{"compound": "GeO", "space_group": "P4/nmm", "method": "HLE17", "computed band gap [eV]": 2.59}
{"compound": "Ga2Al3P5", "space_group": "R3m", "system": "at 4 GPa", "method": "HSE06", "computed band gap [eV]": 2.08}